Computed values

Crystal & Space group & Functional & V/N [Å3/atom] \\
\hline
RbAgO2 & Pmmm, #47 & vdW-DF-C09 & 16.7 \\